Calculated properties

r2SCAN+rVV10 run on HgBeO2 (Cccm, no. 66) finished: calculated least direct gap = 2.93 eV
DFT (r2SCAN) run on YIn3O6 (P6/mmm, no. 191) finished: formation energy = -2.16 eV per atom
DFT-PBEsol run on Mo3Mn2C (R3, no. 146) finished: largest atomic moment = 2.15 μB, magnetisation = 0.08 T, size of the spin polarisation at Fermi level = 11 %, lead of parallel spins over the best other order = -61 meV per magnetic atom
DFT (r2SCAN) run on ZnTiN2 (I-42d, no. 122) finished: bulk modulus = 172 GPa